An O atom (bonded to 2 Ga and 2 Zn; to 1 Ga and 2 Zn without the defect; 2.61 Å from the defect) at an O vacancy holding one H (charge +1; as H on metal; the missing O was bonded to 2 Ga and 2 Zn; nearest metals Zn at 1.7 Å, Ga at 1.7 Å, Ga at 2.3 Å, Zn at 2.6 Å and Zn at 3.6 Å) in non-crystalline InGaZnO$_4$ was studied in HSE06 on r2SCAN geometries (remark: such values missed their lab check; a learned potential made the glass), where its quadrupole coupling C_Q of ¹⁷O equals 3.72 MHz.